Computed values

ordered ReSe1.5S0.5 (space group P-1, #2), gap: HSE06, wavelength: 589, thickness: 500 by r2SCAN+rVV10 with independent particles and HSE06's gap, where absorption reaches 1 per μm (remark: by direct transitions alone, 0.06 eV above the indirect gap) => photon energy at α = 1 × 10⁴ cm⁻¹ 1.83 eV